Calculated properties

According to r2SCAN, an O atom (bonded to 1 Ga and 2 Zn; 3.02 Å from the defect) at an O vacancy (charge +2; the missing O was bonded to 2 Ga and 1 Zn; nearest metals Ga at 2.3 Å, Ga at 2.8 Å, Zn at 3.4 Å and In at 4.0 Å) in a-InGaZnO4 at a low density of 5.24 g/cm³ (remark: not checked against measurements; a learned potential made the glass; without the cell's charged background, about 0.2 eV higher per unit of positive charge; with the core hole its sign may differ) has an initial-state O 1s core-level binding energy shift relative to the O average in the defect-free film of -0.24 eV and an O 1s BE shift (initial state only, same atom, defective minus pristine) of -0.10 eV. According to PBEsol on HSE06 geometries, the Au interstitial in quartz (SiO2) (space group P3221, trigonal) (charge +2, spin 1/2, about C2 symmetry, nucleus: O with 2 Si at 1.64 to 1.66 Å, 2.47 Å from the atom with the most spin, mean of 2 alike) (remark: the sign means little, as η is near 1) has a ¹⁷O C_Q of -4.40 MHz.